Calculated properties

Formula & Space group & System & Functional & Atomic volume [Å^3/atom] \\
\hline
Mo5S12 & C2 & no spin & rev-vdW-DF2 & 30.3 \\
NiFe2O4 & Pma2, No. 28 & - & r²SCAN+U & 10.5 \\